| crystal | space group | method | result | experiment |
|---|---|---|---|---|
| platinum digermanide (PtGe$_2$) | No. 58 | r²SCAN | theoretical energy gap 0.00 eV | band gap 0 eV (metallic, no gap) |
| ordered Sn$_{0.25}$Ge$_{0.75}$ | No. 115 | r²SCAN | average volume per atom 25.8 Å³ per atom | - |